the Mn-decorated Σ9 (221)[1-10] symmetric tilt grain boundary in fcc Cu (substituted for Cu, areal solute concentration 1.3 atoms/nm²) was studied in PBEsol + Landauer transport (remark: the same calculation in r2SCAN missed its lab check on pure metals' clean boundaries; the functionals differ widely on the added resistance; what a magnetic solute adds depends strongly on the functional; may not be converged), where its AR_↑ equals 0.498 fΩ m² and its RA of the spin-down channel alone equals 0.624 fΩ m².